Calculated properties

- Si dangling bond with three C neighbors and an added S atom near the polar 4H-SiC/SiO₂ interface, 0.8 Å deep in 4H-SiC, interface 1, Si-face (0001) 4H-SiC/SiO₂: HISS (remark: one site in one model; shallow levels aren't counted; a lower structure may be missing; the passivant also bonds to other atoms; its rebonding leaves an atom further out short of a bond; its depth differs with its charge) stable charge with the Fermi level at the VBM of 4H-SiC 1 e, stable charge with the Fermi level at the CBM of 4H-SiC -1 e
- Ba-Ta co-doped m-HfO₂ (P21/c), 6.25 cat% Ba and 12.5 cat% Ta, stress-free, Hf₂₆Ta₄Ba₂O₆₄ SQS supercell, one configuration: r²SCAN+rVV10 mean Born effective charge of Ta 6.19 e, mean Born effective charge of Hf 5.20 e, mean Born effective charge of Ba 2.88 e, mean Born effective charge of O -2.59 e
- amorphous InGaO_x (In/Ga = 1/2), O atom (neighbours Ga at 1.85 Å (which has 4 O), Ga at 1.90 Å (5 O), In at 2.11 Å (5 O); 2.6 Å from the defect) at an O vacancy (charge +2; the missing O was bonded to 3 Ga; nearest metals Ga at 1.8 Å, Ga at 2.1 Å, Ga at 2.8 Å, In at 3.1 Å and Ga at 3.5 Å): LAK with a full core hole on r²SCAN geometries (remark: such values missed their lab check; a learned potential made the glass) shift of the onset of the O K-edge absorption (relative to the same atom without the defect) 0.28 eV, shift of the centroid of the O K-edge absorption (relative to the same atom without the defect) 0.30 eV
- gaseous AlBr3(SMe2), name: tribromo(dimethyl sulfide)aluminium: binary-encounter-Bethe (BEB) theory on G0W0 levels//ωB97X-D3(BJ) (remark: not checked against measurements) total electron-impact ionization cross section at 12 eV 1.42 Å², total electron-impact ionization cross section at 15 eV 5.34 Å², total electron-impact ionization cross section at 20 eV 11.7 Å², total electron-impact ionization cross section at 30 eV 19.7 Å², total electron-impact ionization cross section at 50 eV 25.1 Å², total electron-impact ionization cross section at 70 eV 25.5 Å²
- bilayer of BiTeI (Te-Bi-I from the bottom) in AbC AcB stacking, sites labeled bottom to top, uppercase for anions and lowercase for cations: optB86b-vdW (remark: not checked against measurements) valence band maximum relative to the vacuum above -6.017 eV, conduction band minimum relative to the vacuum above -4.790 eV
- AlP (space group F-43m) doped with Se to 1.5×10²¹ cm⁻³ (6.25% substitution of P), non-SOC calculation, ordered array of neutral impurities, host at its undoped r2SCAN lattice constants: LAK on r²SCAN geometries (remark: not checked against measurements) shift of the valence band edge on doping (aligned at the host's cores) -0.114 eV, spectral weight kept by the valence band edge 98 %, share of the valence band edge on Se 2.7 %, shift of the conduction band edge on doping (aligned at the host's cores) -0.071 eV, spectral weight kept by the conduction band edge 99 %, share of the conduction band edge on Se 3.2 %
- monoclinic HfO2 in P21/c, Al on Hf's site next to Sn on Hf's site, charge 0, spin 1/2, about C1 symmetry, nucleus: O with 1 Al at 2.11 Å, 1 Hf at 2.28 Å and 1 Sn at 2.28 Å, with the most spin: r²SCAN on HSE06 geometries (remark: a lower, rearranged state exists) quadrupole coupling eQVzz/h of ¹⁷O -12.3 MHz, net spin on the atom (in its Voronoi cell) 0.786 electrons
- wurtzite gallium(III) nitride in P6₃mc, complex of a N self-interstitial and Mn substituting for Ga, charge 0, spin 5/2, about C1 symmetry, nucleus: Mn with 5 N at 1.89 to 2.07 Å, part of the defect and with the most spin: r²SCAN on HSE06 geometries (remark: not checked against measurements; a state with opposed spins is lower; not HSE06's ground state; the sign means little, as η is near 1) quadrupole coupling eQVzz/h of ⁵⁵Mn -27.3 MHz
- hydroxylated m-ZrO₂(1̄11) (4.5 bridging OH/nm²) after adsorption of 3.0 HCl/nm², 1.33 nm² slab cell: rev-vdW-DF2//r²SCAN+rVV10 (remark: a rebuilt layer, which a real surface needn't reach) shift of the vacuum level from the unmodified surface (against the potential deep in the slab) 0.95 eV
- boron nitride, recoil event initiated on the boron sublattice, hexagonal BN structure, atom with 3 N neighbours, 192 atoms at 0 K, lattice from r2SCAN+rVV10, recoil direction [-1 0.31 0.69 0.57] (47° from a bond), passing 0.8 Å from the N atom 4.0 Å along the path, one run with a 42.8 eV recoil: r²SCAN molecular dynamics kinetic energy of the struck atom (at 257.78 fs) 0.33 eV
- ZnInGaO4 in R3m, Sb on Ga's site, ordered model, neutral, 1e20 defects/cm³: r²SCAN + T-matrix and Boltzmann transport (remark: this method missed its lab check; the real, disordered material conducts heat much less well; rough, as an atom is too loosely held to be harmonic) mean phonon-defect scattering rate (0.5 THz) 0.68 ns⁻¹, mean phonon-defect scattering rate (1 THz) 250 ns⁻¹, mean phonon-defect scattering rate (1.5 THz) 19 ns⁻¹
- the gas-phase silylation Cu(P(CH3)3)(acac) + Si2H6 → Cu(P(CH3)3)(SiH3) + SiH3OC(CH3)(CHC(CH3)(O)), acac: acetylacetonate: PW6B95-D3(BJ)//ωB97X-D3(BJ) (remark: not checked against measurements) activation enthalpy at 298 K (from separated reactants, singlet path) 55.2 kJ/mol
- zinc-blende gallium(III) arsenide, Ru substituting for Ga, lowest-energy configuration for each charge state: HSE06 hybrid DFT lowest principal value of the elastic dipole (positive if it expands the crystal) (charge 0) -4.1 eV, middle principal value of the elastic dipole (positive if it expands the crystal) (charge 0) -3.7 eV, highest principal value of the elastic dipole (positive if it expands the crystal) (charge 0) 2.7 eV
- amorphous Al₂O₃ on cubic bixbyite In₂O₃(001), Al atom (bonded to 4 O at 1.72 to 1.90 Å and 1 Cl at 2.43 Å; bonded to the added Cl; 0.8 Å into the amorphous Al2O3 from the interface) at an O vacancy with added Cl (charge +1; 2.1 Å into the amorphous Al2O3 from the interface) in a stack: PBEsol ΔSCF on HSE06 geometries (remark: atoms' shifts narrowly missed their lab check; one small model of the interface; includes a wider rearrangement of the stack; the frozen core made Al's shifts 12% off in test molecules) core-level Al 2p binding-energy shift (relative to the mean line inside the amorphous Al2O3 without the defect) -0.50 eV, initial-state part of the Al 2p shift (relative to the mean line inside the amorphous Al2O3 without the defect) -0.24 eV, final-state (screening) part of the Al 2p shift (relative to the mean line inside the amorphous Al2O3 without the defect) -0.26 eV
- SiH₃SiH₂SiH₂ adsorbate on the Si-terminated (111) surface of CoSi₂ precovered with 3.4 C₂H₅C₅H₄ per nm², slab cell with a surface area of 1.49 nm²: optB88-vdW//rev-vdW-DF2 (remark: the same calculation in rev-vdW-DF2 missed its lab check on clean surfaces; the layer has a lower arrangement that the search missed) formation energy (against SiH4(g) and H2(g)) 0.32 eV
- cubic cadmium(II) sulfide in F4̄3m, K substituting for Cd, using elemental reference phases for the atomic chemical potentials: r²SCAN with HSE06 band edges (remark: not checked against measurements) formation energy with Fermi level in mid gap 0.90 eV, most stable charge with Fermi level in mid gap -1 e
- gaseous La(NH2)(NMe2)2⁺, doublet, cation of: amidobis(dimethylamido)lanthanum: ωB97X-D3(BJ) Hirshfeld charge on the La atom 1.04 e, Hirshfeld charge on the amido ligand -0.24 e, least positive Hirshfeld charge on one dimethylamido ligand -0.12 e, most positive Hirshfeld charge on one dimethylamido ligand 0.32 e, Hirshfeld spin population on the La atom 0.01, Hirshfeld spin population on the amido ligand 0.00
- amorphous InZnO_x (In/Zn = 1/2), In atom (bonded to 5 O; 3.45 Å from the defect) at an O vacancy holding one H (charge +1; as H on metal; the missing O was bonded to 1 In and 3 Zn; nearest metals Zn at 1.9 Å, Zn at 2.0 Å, In at 2.3 Å, Zn at 2.6 Å and Zn at 3.4 Å): r2SCAN meta-GGA (remark: such values missed their lab check, which had only other elements; a learned potential made the glass) quadrupole coupling C_Q of ¹¹⁵In -164 MHz, field-gradient asymmetry η 0.37
- amorphous In₂O₃, O atom (bonded to 4 In; 2.97 Å from the defect) at interstitial H (charge -1; as a hydroxyl; nearest metals In at 2.3 Å, In at 2.7 Å, In at 2.7 Å, In at 2.8 Å and In at 3.1 Å): r2SCAN meta-GGA (remark: not checked against measurements; a learned potential made the glass; it may ionize in a larger cell; metals trap two of the electrons, and in HSE06 such forms are almost never as stable as charge +1; includes a lasting rearrangement of the glass; without the cell's charged background, about 0.2 eV higher per unit of positive charge; with the core hole its sign may differ) initial-state O 1s binding-energy shift (relative to its element's mean in the defect-free film) 0.33 eV, initial-state O 1s binding-energy shift (relative to the same atom without the defect) -0.11 eV
- aqueous reaction H2O2 + H4O4Si2 (SMILES O[Si]1(O)O[SiH2]O1) → Si(OH)2(OOH)(OSiH2OH), 1 M in pure H2O, no dissociation, no explicit solvent waters: r²SCAN-D4/SMD//B3LYP-D4 (remark: checked against only a few measurements) Gibbs energy of reaction at 25 °C -62.5 kJ/mol
- GaF₃(011̄2) carrying one additional GaF₃ formula unit, ligand transfer F* + AlCl(CH3)2 → CH3* + AlFCl(CH3), which hands CH3 to the added Ga atom (originally bonded to 6 F), 2.01 nm² slab cell: r²SCAN+rVV10 (remark: this method missed its lab check on barriers; a higher saddle may lie on the way; a lower path may exist; the barrier may be largely the molecule's release from another site) activation barrier (from the adsorbed state) 1.73 eV, transition-state energy (relative to the separated reactants) -0.61 eV, reverse barrier (from the adsorbed products) 1.09 eV
- Ru(0001) (clean surface), C atom (in C3H9Si; bonded to 3 H and Si, and to Ru of the surface; one of 2 alike) of the adsorbed product of the step SiMe3(NMe2) → SiMe3* + NMe2*, θ = 0.99 nm⁻²: r²SCAN ΔSCF on r²SCAN+rVV10 geometries (remark: its lab check passed, but had no case like this; the product may have lower forms) core-level C 1s binding energy (from the Fermi level, calibrated to one measured line) 283.78 eV
- sapphire (aluminium oxide), complex of N substituting for O and Ga substituting for Al, charge +2, spin 1/2, about C1 symmetry, nucleus: Ga with 5 O at 1.82 to 2.13 Å, part of the defect, 2.64 Å from the atom with the most spin: DD-PBE0 on HSE06 geometries (remark: the isotropic part lacks core polarization) isotropic ⁶⁹Ga hyperfine coupling a -45.3 MHz, axial ⁶⁹Ga hyperfine coupling b (A∥ = a + 2b) 2.00 MHz
- Au atom occupying an W site in amorphous W₃₆Si₁₄N₅₀, averaged over the different sites: PBEsol on r²SCAN geometries (remark: not checked against measurements; a learned potential made the glass; only 2 sites gave a value; sites were chosen for an easy hop of the host's atom) barrier to hop into a neighbouring W vacancy 1.02 eV
- single Hf atom adsorbed on a free-standing 1H-MoS₂ monolayer containing one substitutional Re at one Mo site: HSE06+rVV10 on r²SCAN+rVV10 geometries (remark: not checked against measurements) barrier to pass through the sheet from where it lands 1.15 eV
- structurally distorted (100)-oriented cubic TaN with a bare surface, surface Ta atom (bonded to 5 N, and to 2 C of the adsorbate; 0.6 Å below the adsorbate-free surface's top heavy atom; one of 2 alike) beside intact adsorbed benzene, θ = 0.65 nm⁻²: r²SCAN on r²SCAN+rVV10 geometries (remark: the thin slab distorts; the surface is metastable, as it has a lower form) Bader charge of Ta (ground state) 1.86 e, Bader charge of Ta (with the core hole, counting its charge) 1.36 e, range of the initial-state Ta 4f7/2 shifts over the like atoms (highest less lowest) 0.08 eV
- niobium(IV) carbide in Fm3̄m, F bound to the Nb vacancy, F at Nb vacancy, 5 Nb and 7 C neighbours, host C displaced off lattice sites, vacancy formation included, F from HF releasing H₂, elemental Nb reference: r2SCAN meta-GGA (remark: not checked against measurements; the defect's cell may have distorted, which slightly raises its energy) solution energy (without zero-point energy) 5.08 eV, solution energy (with zero-point energy) 5.01 eV
- gas-phase dissociative ionization e⁻ + SbH(NEtMe)2 → Sb(NEtMe)2 + H⁺ + 2 e⁻: PBE0-D3(BJ)//ωB97X-D3(BJ) (remark: not checked against measurements) thermochemical threshold energy at 0 K 16.23 eV
- cassiterite (stannic oxide), Ag interstitial, in the most stable geometry along its diffusion pathway: HSE06 hybrid DFT (remark: not checked against measurements) lowest principal value of the elastic dipole (positive if it expands the crystal) (charge +1, Fermi level at the valence band top) 12.4 eV, middle principal value of the elastic dipole (positive if it expands the crystal) (charge +1, Fermi level at the valence band top) 18.1 eV, highest principal value of the elastic dipole (positive if it expands the crystal) (charge +1, Fermi level at the valence band top) 18.1 eV
- beta-gallia in C2/m, complex of Sn substituting for Ga and C substituting for O, lowest-energy configuration for each charge state: HSE06 hybrid DFT (remark: not checked against measurements) change in formation energy at a hydrostatic volume change of -1.5% (charge -1, Fermi level at the valence band top) 282 meV, change in formation energy at a hydrostatic volume change of +1.5% (charge -1, Fermi level at the valence band top) -277 meV, change in formation energy at -2% biaxial strain in the (001) plane (charge -1, Fermi level at the valence band top) 576 meV, change in formation energy at +2% biaxial strain in the (001) plane (charge -1, Fermi level at the valence band top) -654 meV, change in formation energy at -1% strain under uniaxial stress along [100] (charge -1, Fermi level at the valence band top) 81 meV, change in formation energy at +1% strain under uniaxial stress along [100] (charge -1, Fermi level at the valence band top) -81 meV
- bare Ta(110), ordered monolayer of the phosphonic acid C6H2F5O3P (R-PO(OH)2 → RPO3H* + ½ H2, R = pentafluorophenyl): BEEF-vdW on rev-vdW-DF2 geometries (remark: this kind of calculation missed its lab check) packing density with the lowest energy per molecule (out of 3.26, 3.72 and 4.35) 3.26 molecules/nm²
- fluorite calcium fluoride, F self-interstitial, total magnetization (μB): 1 for q = 0, 0 for q = -1: HSE06 hybrid DFT transition level above valence band (0/-1) 1.98 eV, transition level below conduction band (0/-1) 7.47 eV